Simulation summary

| Crystal | Symmetry | System | Method | Gap between the layers (at 0% tensile strain) [Å] | Gap between the layers (at 1% tensile strain) [Å] | Gap between the layers (at 2.5% tensile strain) [Å] | Gap between the layers (at 5% tensile strain) [Å] |
|---|---|---|---|---|---|---|---|
| Sb2Te3 | R-3m | tetradymite structure, in tension along [10-10], other stresses relaxed | r²SCAN+rVV10 | 2.976 | 2.965 | 2.935 | 2.869 |